Simulation summary

| formula | space group | case | theory | remark | energy of substitution [eV] |
|---|---|---|---|---|---|
| rock-salt CdS | Fm-3m | Cd-site Zn, 1 out of 16 | SevenNet-l3i5 (machine-learned potential) | - | 0.07 |
| diamond-cubic Ge | - | substitutional Sn atom, 1 out of 32 | GGA-PBEsol | - | 0.20 |
| olivine-type Al2MgS4 | - | Al-site Hg (4-fold site), 1 out of 8 | MACE-MPA-0 (machine-learned potential) | - | 3.53 |
| vacancy-ordered double perovskite Cl6Cs2Ti | - | Cl-site Br, 1 out of 24 | LDA | - | 0.37 |
| chalcopyrite P2SnZn | I-42d | Sn-site Sb, 1 out of 8 | r²SCAN | - | 1.44 |
| Ge3SiO8 | Cmmm | In substituting for Si, 1 in 4 | PET-OMat-S (machine-learned potential) | - | 5.41 |
| SSeSn | P3m1 | Se-site Bi (site 1 of 2), 1 out of 8 | SCAN | doubtful: it includes the strain energy of another functional's geometry | 1.60 |
| B1 NSc | - | N-site O, 1 out of 16 | MACE-MPA-0 (machine-learned potential) | - | -3.41 |
| Mo2NbS8Ti | P3m1 | Mo-site Sb (site 2 of 2), 1 out of 6 | PBE+D3(BJ) | - | 4.58 |
| Al2CoCu | Cmmm | Cu-site Li (next to 6 Al and 4 Co), 1 out of 9 | PET-OMat-S (machine-learned potential) | - | 0.66 |
| LaIrGe | I41md | Pb substituting for Ir, 1 in 10 | r2SCAN+rVV10 | doubtful: it includes the strain energy of another functional's geometry | 1.25 |
| SZn | Cm | S-site P (site 1 of 5), 1 out of 15 | LDA | doubtful: it includes the strain energy of another functional's geometry | 2.82 |
| Ba3Hf2O9Sn | P4/mmm | Ba-site Rb (site 2 of 2), 1 out of 6 | PW91 | doubtful: it includes the strain energy of another functional's geometry | 4.51 |
| CaF6Sn | R-3 | Sn-site Sb, 1 out of 4 | GGA-PBE | doubtful | 1.67 |
| AlZn | P-6m2 | Al-site Ag, 1 out of 18 | PET-OMat-S (machine-learned potential) | - | -0.07 |
| Al4PAs3 | R3m | Ge substituting for P, 1 in 4 | r²SCAN | - | 2.49 |